First-principles data

When tetragonal NiPd5Si3 (I-4m2) (-1.5% strain applied along the [100] axis) is calculated with DFT-LDA, the average DOS within approximately ±0.2 eV of the Fermi level is 0.519 states/eV per atom.